Simulation summary

Calculations on Cu3AsSe2S2 (Pmn21) (temperature: 300) with DFT-r2SCAN yield a four-phonon contribution to the total scattering rate of heat-carrying phonons at 300 K (r2SCAN) of 10.5 % and a phonon mean free path at 50% cumulative lattice thermal conductivity at 300 K (BTE, r2SCAN) of 129.0 nm.
With DFT-r2SCAN, we obtain for CuMnGaS₃ (#122) (temperature: 300) a four-phonon contribution to the total scattering rate of heat-carrying phonons at 300 K (r2SCAN) of 14.5 % and a phonon mean free path at 50% cumulative lattice thermal conductivity at 300 K (BTE, r2SCAN) of 156.5 nm.